DFT results

Within r2SCAN+rVV10, the 121Sb Mössbauer spectrum of Ba2SbAt (R-3m) is found to have a Sb Mössbauer isomer shift with respect to InSb of 1.15 mm/s, a Sb quadrupole coupling constant of -1.99 mm/s, a V_zz at the Sb nucleus of 4.55 ×10²¹ V/m² and a quadrupole asymmetry parameter for antimony of 0.00. Within r2SCAN shifted to the HSE06 gap+SOC, LiGe₃SbTe₅ (R3m, no. 160) is found to have an index of refraction at 589 nm for light polarized perpendicular to the c-axis of 4.98 and a refractive index along the c axis at 589 nm of 6.84. Within DFT (r2SCAN), Y₂Pd₅Zn₂In (P4/mbm, no. 127) is found to have a shortest Pd–Zn distance of 2.50 Å, a shortest Y–Zn distance of 2.79 Å and a shortest Pd–In distance of 2.84 Å. LuNiSn4 (Cmmm) was studied in DFT (r2SCAN) (remark: metallic, and in good metals electrons carry most of the heat), where its Pugh ratio (K/G) equals 2.04, its v_l equals 3.76 km s⁻¹, its transverse sound velocity equals 2.05 km s⁻¹, its mean sound velocity v_m equals 2.28 km s⁻¹, its Debye temperature (Θ_D) equals 240 K and its minimum lattice thermal conductivity κ_min equals 0.55 W m-1 K-1. Y₅Mg₄Zr (P4/mmm, no. 123) was studied in DFT (r2SCAN), where its bulk modulus equals 46 GPa. Within DFT (r2SCAN), BaAuAl (P4/nmm, no. 129) is found to have a volume-normalised absorption cross-section of a small spherical particle in water over 400–700 nm of 22 μm²/μm³ and a volume-normalised absorption cross-section of a small spherical particle in water over 700–1350 nm of 5.6 μm²/μm³. Within DFT (r2SCAN), Ti2Rh2Cu2InAl (P-4m2) is found to have a n(In 5s) per atom summed over filled states of 1.2, an occupied In 5s band centre relative to E_F of -6.69 eV, a n(In 5p) per atom summed over filled states of 2.7, an occupied In 5p band centre relative to E_F of -3.24 eV, a n(Al 3p) per atom summed over filled states of 2.6 and an occupied Al 3p band centre relative to E_F of -3.42 eV. Tm₃Mn₃Ga₂Si (P-62m, no. 189) was studied in DFT (r2SCAN), where its Tm 5d partial density of states at the Fermi level per eV per Tm atom equals 0.49, its Mn 3d partial density of states at the Fermi level per eV per Mn atom equals 0.47, its Ga 4s partial density of states at the Fermi level per eV per Ga atom equals 0.009, its Ga 4p partial density of states at the Fermi level per eV per Ga atom equals 0.25 and its Si 3p partial density of states at the Fermi level per eV per Si atom equals 0.16. Li3CaP2 (Immm) was studied in DFT (r2SCAN), where its electron effective mass m* equals 0.75 m0. FrTl₄F₅ (C2/m, no. 12) was studied in DFT (r2SCAN), where its mean Fr Bader volume equals 37.4 Å³, its mean Tl Bader volume equals 29.0 Å³ and its mean F Bader volume equals 15.7 Å³. Within DFT (r2SCAN), LaAgAu₂Al₂ (P-3m1, no. 164) is found to have a real dielectric function ε_1(633 nm) of -4.8 and an ε″(633 nm) of 16. Within DFT (r2SCAN), Ni5Rh3 (I-4m2) is found to have a volume per atom of 12.0 Å³ per atom. Within DFT (r2SCAN), Sc₅NbRu₆ (Immm, no. 71) is found to have a shortest Nb–Ru distance of 2.69 Å and a shortest Sc–Ru distance of 2.73 Å. CaGaTeO5 (C2/c) was studied in DFT (r2SCAN), where its lightness (L*) equals 39, its CIELAB a* (+ red, − green) equals 0.00, its CIELAB b* equals -9 and its CIELAB chroma equals 9. Cr₃Ru (P4/mmm, no. 123) was studied in DFT (r2SCAN), where its interband contribution to ε_2 at 3 eV equals 31 and its interband contribution to ε_2 at 5 eV equals 12. Sc₆Mg₂N (Fm-3m, no. 225) was studied in DFT (r2SCAN) (remark: metallic, and in good metals electrons carry most of the heat), where its Pugh ratio (K/G) equals 1.38, its v_l equals 6.65 km s⁻¹, its transverse sound velocity equals 4.04 km s⁻¹, its mean sound velocity v_m equals 4.46 km s⁻¹, its Debye temperature (Θ_D) equals 480 K and its minimum lattice thermal conductivity κ_min equals 1.1 W m-1 K-1.